First-principles data

Ni/Si-terminated NiSi(111) with adsorbed SiF4
functional: detailed balance with unit sticking on r2SCAN+rVV10//rev-vdW-DF2
remark: the same calculation in rev-vdW-DF2 missed its lab check on binding energies
log10 of the desorption rate constant in s⁻¹ (200 °C): 12.5
log10 of the desorption rate constant in s⁻¹ (300 °C): 12.8
log10 of the desorption rate constant in s⁻¹ (400 °C): 12.9

MoO2Cl2 adsorbate on Mo(321)
functional: detailed balance with unit sticking on RPBE//rev-vdW-DF2
remark: the same calculation in rev-vdW-DF2 missed its lab check on binding energies; some starts fell apart, so it may be short-lived
log10 of the desorption rate constant in s⁻¹ (200 °C): -25.2
log10 of the desorption rate constant in s⁻¹ (300 °C): -17.6
log10 of the desorption rate constant in s⁻¹ (400 °C): -12.4

Al(N(CH3)2)2F on Al-terminated Al3Ti(110)
functional: detailed balance with unit sticking on rev-vdW-DF2
remark: this method missed its lab check on binding energies
log10 of the desorption rate constant in s⁻¹ (200 °C): -9.6
log10 of the desorption rate constant in s⁻¹ (300 °C): -4.5
log10 of the desorption rate constant in s⁻¹ (400 °C): -0.9

adsorbed CH3OH on the Si termination of C49-TiSi2(021) (indexed with a < c < b)
functional: detailed balance with unit sticking on r2SCAN+rVV10//rev-vdW-DF2
remark: the same calculation in rev-vdW-DF2 missed its lab check on binding energies
log10 of the desorption rate constant in s⁻¹ (200 °C): 10.4
log10 of the desorption rate constant in s⁻¹ (300 °C): 11.3
log10 of the desorption rate constant in s⁻¹ (400 °C): 11.9